Compound	Symmetry	Theory	Remark	Formation energy [eV atom⁻¹]
GdScCu$_{4}$	P2$_{1}$/m	r²SCAN	doubtful: it includes the strain energy of another functional's geometry	-0.19